Computed values

Formula & Symmetry & Functional & Remark & Result \\
\hline
Li2PbTe3 & Imm2, No. 44 & r²SCAN & - & V/N 34 Å^3/atom \\
FrK2F3 & P-3m1 & HSE06 & - & theoretical minimum direct band gap 7.159 eV; Voigt–Reuss–Hill shear modulus 14.27 GPa; Young's modulus (Voigt–Reuss–Hill average) 36.35 GPa; c11 45.44 GPa; c12 17.21 GPa; c13 18.54 GPa \\
Rb2InSbTe4 & P2/m & GGA-PBEsol & doubtful & ⟨ε∞⟩ 11.30; orientationally averaged refractive index in the long-wavelength limit 3.361 \\
MoTiZn4 & F-43m, No. 216 & AM05 & - & density of states within about 0.2 eV of the Fermi energy 0.479 states/eV per atom \\
Ti6N & P-31m & LDA & - & density of states within about 0.2 eV of the Fermi energy 0.928 states/eV per atom \\
CdGa4MgO8 & F-43m, No. 216 & GGA-PBEsol & - & V/N 11 Å^3/atom \\
Mg3SeTe3Zn & Pmm2, No. 25 & HSE06 & - & theoretical minimum direct band gap 2.503 eV \\
CdS3Se3Zn5 & P3m1, No. 156 & Stillinger-Weber (force field) & - & Voigt–Reuss–Hill shear modulus 34.63 GPa; Young's modulus (Voigt–Reuss–Hill average) 89.91 GPa; c11 118.2 GPa; c12 50.09 GPa; c13 49.26 GPa; c33 135.2 GPa \\
InMgPtZn & F-43m, No. 216 & r²SCAN & - & ρ 9.716 g/cc; average nearest-neighbour interatomic distance 2.810 Å; a 6.488 Å; average Zn-site bond length (8 nearest neighbors) 2.810 Å \\
Ta5V3 & P4/mmm, No. 123 & GGA-PBEsol & - & theoretical electronic band gap 0.0 eV \\
NbS3TeV & P3m1, No. 156 & SCAN+rVV10 & - & density of states within about 0.2 eV of the Fermi energy 0.493 states/eV per atom; spin polarization near the Fermi level 7.25 %; largest single-site spin moment (m_max) 0.952 μB \\
AsIn5P3Sb & Cm, No. 8 & GGA-PBEsol & - & Voigt–Reuss–Hill shear modulus 28.05 GPa; Young's modulus (Voigt–Reuss–Hill average) 72.53 GPa; isotropic Poisson ratio (VRH) 0.293; Vickers hardness predicted by an empirical model 4.236 GPa; isotropic aggregate VP 4.291 km s⁻¹; transverse sound velocity vt of the polycrystalline aggregate 2.323 km s⁻¹ \\